Simulation summary

crystal  symmetry  theory  Si p partial density of states at the Fermi level [per eV per atom of any kind]
La2Pd3Si5  #72  r2SCAN  0.103
LaIrSi3  #107  r2SCAN  0.134